{"compound": "a-In-Ga-O (cation ratio In:Ga = 2:1)", "system": "O atom (bonded to 1 In and 2 Ga at 1.84 to 2.10 Å), sample 3, generated by quenching, no defect introduced", "method": "r²SCAN with semicore states", "remark": "such values missed their lab check; a learned potential made the glass", "nuclear quadrupole coupling constant C_Q of ¹⁷O [MHz]": 4.63}
{"compound": "amorphous phase of In-Ga-Zn-O with 1:3:6 cation stoichiometry", "system": "O atom (bonded to 1 In and 2 Ga; 3.26 Å from the defect) at an O vacancy holding one H (charge +1; as H on metal; the missing O was bonded to 1 In, 1 Ga and 2 Zn; nearest metals Zn at 1.9 Å, Zn at 2.0 Å, Ga at 2.4 Å, In at 2.4 Å and Zn at 2.9 Å)", "method": "r²SCAN", "remark": "such values missed their lab check; a learned potential made the glass", "nuclear quadrupole coupling constant C_Q of ¹⁷O [MHz]": 4.51, "EFG asymmetry parameter η": 0.50}
{"compound": "am-InGaZnO4", "system": "O atom (bonded to 1 In, 1 Ga and 1 Zn; 2.95 Å from the defect) at an O vacancy holding one H (charge -1; as H on metal; the missing O was bonded to 2 Ga and 1 Zn; nearest metals Ga at 1.5 Å, Ga at 1.5 Å, Zn at 2.0 Å, Zn at 3.8 Å and In at 3.8 Å)", "method": "HSE06 on r²SCAN geometries", "remark": "such values missed their lab check; a learned potential made the glass; metals trap two of the electrons, and in HSE06 such forms are almost never as stable as charge +1", "nuclear quadrupole coupling constant C_Q of ¹⁷O [MHz]": 5.55}
{"compound": "amorphous phase of In-Ga-Zn-O with 3:1:1 cation stoichiometry", "system": "O atom (bonded to 2 In and 1 Ga at 1.91 to 2.28 Å), sample 7, generated by quenching, no defect introduced", "method": "LAK on r²SCAN geometries", "remark": "such values missed their lab check; a learned potential made the glass", "nuclear quadrupole coupling constant C_Q of ¹⁷O [MHz]": 4.60}